| Compound | Symmetry | System | Functional | Remark | Density of electronic states g(E) within roughly 0.4 eV on either side of the Fermi level [states/eV per atom] |
|---|---|---|---|---|---|
| AlRhY4 | No. 216 | - | LDA | - | 0.897 |
| Al4GaAg3Ba2 | No. 21 | Ca atom occupying a Ba lattice site, 1 in 6 | BEEF-vdW | - | 0.537 |
| IrBa2O4 | No. 139 | Si atom occupying an O lattice site (next to 1 Ir), 1 in 20 | PBEsol | - | 0.485 |
| Rh4TiLa2Si3 | No. 21 | Ge atom occupying a Si lattice site (5-fold site), 1 in 9 | HSE06 | - | 0.475 |
| Pt2TaS2Se4 | No. 8 | - | HSE12 | - | 0.289 |
| Mo3VSe7Te | Cm | I substituting for Se (site 3 of 5), 1 in 28 | SOGGA11 | - | 0.396 |
| cubic SnNb3 | - | - | OFR2 | - | 1.154 |
| W4V2CN5 | No. 156 | S atom occupying a N lattice site (site 5 of 5), 5% S | r²SCAN+SOC | doubtful: the cells may differ in a second way, such as a distortion that only some of them made, so their differences needn't come from the stated change | 0.263 |